DFT results

In2Ir3Zr2 [R3m] by DFT-r2SCAN => calculated electronic band gap 0.00 eV
Y4Al2O9 [P21/c] by DD-RSH-CAM with spin-orbit coupling => calculated electronic band gap 7.68 eV